Simulation summary

Calculations on BaAl3Si [I4mm] with r2SCAN yield a hyperbolic bandwidth of 0.00 eV, a chroma C* of 3, a CIE L* of 81, a CIE a* of 0.00, a b* (yellowness/blueness) of -3 and a minimum plasma frequency over polarization directions of 2.68 eV.
Calculations on TaW₈ [I4/mmm] with r2SCAN yield a hyperbolic bandwidth of 0.00 eV, a chroma C* of 3, a CIE L* of 79, a CIE a* of 1, a b* (yellowness/blueness) of 3 and a minimum plasma frequency over polarization directions of 6.53 eV.
Calculations on Sr₂ZnAl [R3m] with r2SCAN yield a hyperbolic bandwidth of 0.00 eV, a chroma C* of 11, a CIE L* of 82, a CIE a* of 2, a b* (yellowness/blueness) of 11 and a minimum plasma frequency over polarization directions of 3.39 eV.
Calculations on Ni₂MnTe₃ [P2₁/m] with r2SCAN+rVV10 yield a hyperbolic bandwidth of 0.00 eV, a chroma C* of 2, a CIE L* of 69, a CIE a* of -1, a b* (yellowness/blueness) of -2 and a minimum plasma frequency over polarization directions of 1.75 eV.
With r2SCAN+rVV10, we obtain for Pt4Si [P4/nmm] a hyperbolic bandwidth of 0.00 eV, a chroma C* of 5, a CIE L* of 80, a CIE a* of 2, a b* (yellowness/blueness) of 5 and a minimum plasma frequency over polarization directions of 4.42 eV.
Calculations on Pd₈Se [I4/mmm] with r2SCAN+rVV10 yield a hyperbolic bandwidth of 0.00 eV, a chroma C* of 4, a CIE L* of 87, a CIE a* of 0.00, a b* (yellowness/blueness) of 4 and a minimum plasma frequency over polarization directions of 3.85 eV.
With r2SCAN+rVV10, we obtain for La4Pt2Bi [Cmcm] a hyperbolic bandwidth of 0.00 eV, a chroma C* of 6, a CIE L* of 69.6, a CIE a* of 5, a b* (yellowness/blueness) of 1 and a minimum plasma frequency over polarization directions of 1.77 eV.
Calculations on TiTa₃ [Amm2] with r2SCAN yield a hyperbolic bandwidth of 0.00 eV, a chroma C* of 7, a CIE L* of 73.4, a CIE a* of 7, a b* (yellowness/blueness) of 1 and a minimum plasma frequency over polarization directions of 4.86 eV.
With r2SCAN, we obtain for η-W₃Fe₃C a hyperbolic bandwidth of 0.00 eV, a chroma C* of 3, a CIE L* of 81, a CIE a* of -1, a b* (yellowness/blueness) of 3 and a minimum plasma frequency over polarization directions of 2.60 eV.
With r2SCAN, we obtain for Ti4NbN4 [I4/m] a hyperbolic bandwidth of 0.00 eV, a chroma C* of 7, a CIE L* of 85, a CIE a* of -3, a b* (yellowness/blueness) of 6 and a minimum plasma frequency over polarization directions of 2.78 eV.
With r2SCAN, we obtain for Y₄Ge₃ [I4̄3d] a hyperbolic bandwidth of 0.00 eV, a chroma C* of 8, a CIE L* of 73, a CIE a* of -1, a b* (yellowness/blueness) of 8 and a fraction of incident solar radiation absorbed by a flat surface of 51 %.
With r2SCAN+rVV10, we obtain for Ni₄InSb [Cmcm] a hyperbolic bandwidth of 0.00 eV, a chroma C* of 9, a CIE L* of 80.2, a CIE a* of 1, a b* (yellowness/blueness) of 9 and a minimum plasma frequency over polarization directions of 2.68 eV.
With r2SCAN+rVV10, we obtain for Sc₅S₇ [C2/m] a hyperbolic bandwidth of 0.44 eV, a chroma C* of 11, a CIE L* of 56, a CIE a* of 0.00, a b* (yellowness/blueness) of -11 and a minimum plasma frequency over polarization directions of 0.91 eV.
With r2SCAN, we obtain for Ti₂TaC₃ [Pnma] a hyperbolic bandwidth of 0.00 eV, a chroma C* of 6, a CIE L* of 68, a CIE a* of -2, a b* (yellowness/blueness) of -6 and a minimum plasma frequency over polarization directions of 5.11 eV.
With r2SCAN, we obtain for LuCo₃Be₂ [P6/mmm] a hyperbolic bandwidth of 0.00 eV, a chroma C* of 5, a CIE L* of 83, a CIE a* of 0.00, a b* (yellowness/blueness) of 5 and a minimum plasma frequency over polarization directions of 3.63 eV.
Calculations on CoCu₃Al₆ [P3m1] with r2SCAN yield a hyperbolic bandwidth of 0.18 eV, a chroma C* of 7, a CIE L* of 77, a CIE a* of 2, a b* (yellowness/blueness) of -7 and a minimum plasma frequency over polarization directions of 2.86 eV.
Calculations on Fe₈Zn [I4/mmm] with r2SCAN yield a hyperbolic bandwidth of 0.00 eV, a chroma C* of 6, a CIE L* of 79, a CIE a* of -3, a b* (yellowness/blueness) of 5 and a minimum plasma frequency over polarization directions of 5.72 eV.
With r2SCAN, we obtain for Sc₃Ge₄ [Cmcm] a hyperbolic bandwidth of 0.00 eV, a chroma C* of 3, a CIE L* of 76, a CIE a* of 3, a b* (yellowness/blueness) of 0.0 and a minimum plasma frequency over polarization directions of 2.71 eV.
With r2SCAN, we obtain for PrSbTe [P4/nmm] a hyperbolic bandwidth of 0.43 eV, a chroma C* of 14, a CIE L* of 61.2, a CIE a* of 5, a b* (yellowness/blueness) of -13 and a minimum plasma frequency over polarization directions of 1.01 eV.
With r2SCAN, we obtain for La5IrIn2 [Pbam] a hyperbolic bandwidth of 0.00 eV, a chroma C* of 9, a CIE L* of 78, a CIE a* of -2, a b* (yellowness/blueness) of 9 and a minimum plasma frequency over polarization directions of 2.03 eV.
With r2SCAN, we obtain for TaSb₂ (tantalum diantimonide) [C2/m] a hyperbolic bandwidth of 0.00 eV, a chroma C* of 2, a CIE L* of 75, a CIE a* of 1, a b* (yellowness/blueness) of -1 and a minimum plasma frequency over polarization directions of 1.29 eV.
Calculations on L10 MnIr [P4/mmm] with r2SCAN yield a hyperbolic bandwidth of 0.00 eV, a chroma C* of 5, a CIE L* of 84, a CIE a* of -1, a b* (yellowness/blueness) of -4 and a minimum plasma frequency over polarization directions of 4.20 eV.
With r2SCAN+rVV10, we obtain for SrNi₂Ge [P6₃/mmc] a hyperbolic bandwidth of 0.88 eV, a chroma C* of 4, a CIE L* of 72, a CIE a* of 3, a b* (yellowness/blueness) of -3 and a minimum plasma frequency over polarization directions of 1.65 eV.
Calculations on SmAuSn [P6₃mc] with r2SCAN yield a hyperbolic bandwidth of 0.00 eV, a chroma C* of 4, a CIE L* of 80, a CIE a* of -2, a b* (yellowness/blueness) of 4 and a fraction of incident solar radiation absorbed by a flat surface of 48 %.